DFT results

Sr4BiTe3 (Pm-3m) / rVV10 / density of states within about 0.4 eV of the Fermi level 0.504 states/eV per atom
tetragonal TiV<sub>5</sub>Mo<sub>2</sub> (No. 139) / LDA / density of states within about 0.4 eV of the Fermi level 1.451 states/eV per atom
tetragonal PdAg<sub>8</sub> (No. 139) / GGA-PBEsol / density of states within about 0.4 eV of the Fermi level 0.261 states/eV per atom
orthorhombic Pt<sub>2</sub>Cu<sub>5</sub>Ge (No. 55), neutral Ge monovacancy (V<sub>Ge</sub>), supercell size: 32 atoms / GGA-PBEsol / density of states within about 0.4 eV of the Fermi level 0.304 states/eV per atom
triclinic Sn<sub>6</sub>Sb<sub>2</sub>TeSe<sub>3</sub> (No. 2), P dopant on a Se site (P<sub>Se</sub>) (site 2 of 2), on 1 of 9 sublattice sites / r²SCAN (remark: doubtful: the cells may differ in a second way, such as a distortion that only some of them made, so their differences needn't come from the stated change) / density of states within about 0.4 eV of the Fermi level 0.374 states/eV per atom
Ti6Rh7Al16 (Fm-3m), Au substituting for Rh (site 1 of 2), 1 in 7 / BEEF-vdW / density of states within about 0.4 eV of the Fermi level 0.454 states/eV per atom
tetragonal Au<sub>2</sub>In<sub>3</sub>Sn (No. 115), neutral In monovacancy (V<sub>In</sub>) (site 3 of 3), supercell size: 24 atoms / HSE / density of states within about 0.4 eV of the Fermi level 0.301 states/eV per atom
Sn3Si5Ge8 (R3m) / WC / density of states within about 0.4 eV of the Fermi level 0.069 states/eV per atom
orthorhombic AgCu<sub>7</sub> (No. 65), Au dopant on an Ag site (Au<sub>Ag</sub>), on 1 of 4 sublattice sites / BEEF-vdW / density of states within about 0.4 eV of the Fermi level 0.283 states/eV per atom
orthorhombic MgPd<sub>2</sub>As (No. 62) / MGGAC / density of states within about 0.4 eV of the Fermi level 0.328 states/eV per atom
NiAl7 (Fm-3m) / LDA / density of states within about 0.4 eV of the Fermi level 0.431 states/eV per atom
orthorhombic Hf<sub>4</sub>V<sub>4</sub>SiGe<sub>3</sub> (No. 38) / GGA-PBEsol (remark: doubtful: it relaxed to a cell whose proportions differ from the given one's by over 8%) / density of states within about 0.4 eV of the Fermi level 0.572 states/eV per atom / energy of mixing from HfVGe and HfVSi in the I4/mmm structure -0.781 meV/atom
orthorhombic ordered Sr<sub>0.5</sub>Ca<sub>0.5</sub>Ag (No. 51), neutral Ag monovacancy (V<sub>Ag</sub>) (next to 2 Ag, 6 Ca and 1 Sr), supercell size: 32 atoms / BEEF-vdW / density of states within about 0.4 eV of the Fermi level 0.602 states/eV per atom
tetragonal Zr<sub>2</sub>AuAg (No. 139), Zn dopant on an Ag site (Zn<sub>Ag</sub>), on 1 of 8 sublattice sites / r2SCAN+SOC / density of states within about 0.4 eV of the Fermi level 0.935 states/eV per atom
rhombohedral Hf<sub>6</sub>NbC<sub>7</sub> (No. 166), neutral native C interstitial (C<sub>i</sub>), supercell size: 42 atoms / r2SCAN+rVV10 / density of states within about 0.4 eV of the Fermi level 0.190 states/eV per atom
WRh3 (P63/mmc) / r²SCAN / density of states within about 0.4 eV of the Fermi level 0.683 states/eV per atom
Zr3O (P6322), Co substituting for Zr, 1 in 18 / LDA / density of states within about 0.4 eV of the Fermi level 0.781 states/eV per atom / spin polarisation near the Fermi level -3.06 % / net spin moment of the cell 0.713 μB / largest spin moment on one atom 0.750 μB
tetragonal Ca<sub>2</sub>Cu<sub>4</sub>GeAs<sub>3</sub> (No. 115) / BEEF-vdW / density of states within about 0.4 eV of the Fermi level 0.291 states/eV per atom
cubic ZrNiCuAl (No. 216), Pb dopant on an Al site (Pb<sub>Al</sub>), on 1 of 8 sublattice sites / GGA-PBEsol / density of states within about 0.4 eV of the Fermi level 0.420 states/eV per atom
cubic MgSc<sub>2</sub>In (No. 225) / GGA-PBEsol / density of states within about 0.4 eV of the Fermi level 0.786 states/eV per atom
Ti3Se4 (P63/m), N substituting for Se (6-fold site), 6.25% N / r²SCAN / density of states within about 0.4 eV of the Fermi level 0.579 states/eV per atom
orthorhombic LaRh<sub>2</sub>P<sub>2</sub> (No. 69), As dopant on a P site (As<sub>P</sub>) (4-fold site), on 1 of 12 sublattice sites / HSE / density of states within about 0.4 eV of the Fermi level 0.292 states/eV per atom
tetragonal Au<sub>12</sub>Cu<sub>3</sub>Zn (No. 123), neutral Cu monovacancy (V<sub>Cu</sub>) (site 2 of 2), supercell size: 32 atoms / r²SCAN / density of states within about 0.4 eV of the Fermi level 0.280 states/eV per atom
ScRhCuSi2 (I-4m2), neutral Cu-on-Rh antisite, 25-atom cell / SCAN+rVV10 / density of states within about 0.4 eV of the Fermi level 0.477 states/eV per atom
Sr3Pd4Sb4 (Pmmm), neutral Sb-on-Pd antisite (site 2 of 3), 33-atom cell / HISS / density of states within about 0.4 eV of the Fermi level 0.294 states/eV per atom
hexagonal Zr<sub>3</sub>Nb<sub>2</sub>MoN<sub>6</sub> (No. 187) / optB86b-vdW / density of states within about 0.4 eV of the Fermi level 0.452 states/eV per atom
tetragonal Pt<sub>5</sub>PbP (No. 123) / HSEsol / density of states within about 0.4 eV of the Fermi level 0.262 states/eV per atom
cubic Zr<sub>3</sub>InC (No. 221), neutral In monovacancy (V<sub>In</sub>), supercell size: 40 atoms / GGA-PBEsol / density of states within about 0.4 eV of the Fermi level 0.616 states/eV per atom
C14 Laves phase ScTc<sub>2</sub>, Mg dopant on a Sc site (Mg<sub>Sc</sub>), on 1 of 12 sublattice sites / GGA-PBEsol / density of states within about 0.4 eV of the Fermi level 0.882 states/eV per atom
tetragonal Au<sub>5</sub>Ag (No. 123), neutral N interstitial (N<sub>i</sub>), supercell size: 24 atoms / MS-B86bl / density of states within about 0.4 eV of the Fermi level 0.335 states/eV per atom
Y4RuIr2 (R-3m), neutral H interstitial, 28-atom cell / SOGGA11 / density of states within about 0.4 eV of the Fermi level 0.498 states/eV per atom
Ti12Cu3Ni (I4/mmm) / HSE / density of states within about 0.4 eV of the Fermi level 0.714 states/eV per atom